## BiIrO4 (P2_1/c)
r²SCAN results
D_calc: 10.20 g/cm3
decomposition energy (negative if stable): 28 meV/atom
E_coh: 4.48 eV atom⁻¹
DOS(EF): 0.44 per eV per atom